With HSE06, we obtain for SrBi₂Se₄ in I4̄2d, #122 a calculated band gap of 1.86 eV.
With r2SCAN+U, we obtain for CoAlO3 in R-3 a density of 5.21 g cm⁻³ and an energy above the convex hull of competing phases of 47 meV atom⁻¹.
With PBE, we obtain for Be in P6₃/mmc, #194 (spin-restricted) an atomic volume of 7.9 Å³/atom.
Calculations on SmThAs₂S₂ in Pmma, #51 with PBE (remark: 4f levels left out) yield a calculated band gap of 0.00 eV.
With r2SCAN+U, we obtain for FeGe₂AsO₈ in Immm, #71 a net magnetization of 0.00 μ_B/atom.
With r2SCAN, we obtain for NaTiO(BO₃) in P6̄c2, #188 a formation energy of -2.77 eV atom⁻¹.
With HSEsol, we obtain for ZrSnTe in P4/nmm, #129 an atomic volume of 23.5 Å³/atom.
With r2SCAN+rVV10, we obtain for In₃BrCl₂ in Cmcm, #63 a calculated band gap of 1.15 eV.
With HSE06, we obtain for Rb₂NaLuF₆ in P2₁/c, #14 a net magnetization of 0.00 μ_B/atom.
With r2SCAN, we obtain for Mn₆GaGe in I4̄m2, #119 a formation energy of -0.14 eV atom⁻¹.
Calculations on GaMo₂O₆ in P4₂/mnm, #136 with PBEsol yield a net magnetization of 0.00 μ_B/atom.
With rev-vdW-DF2, we obtain for MgClF in P4/nmm, #129 a net magnetization of 0.00 μ_B/atom.